Calculated properties

formula & space group & method & calculated electronic band gap [eV] \\
\hline
Au₃Ti₁₀N₉ & #164 & r²SCAN & 0.00 \\